First-principles data

thulium nickel arsenide TmNi3As2 [Pmmn, orthorhombic] by r2SCAN+rVV10 -> shear modulus 63 GPa, Young's modulus E 166 GPa
lithium copper gallium telluride LiCuGa2Te4 [I-4, tetragonal] by the study of doping limits (r2SCAN+rVV10, against HSE06's band edges) -> n-type dopability limit below the conduction-band minimum (CBM) 0.83 eV, p-type Fermi-level pinning energy above the valence-band maximum -0.03 eV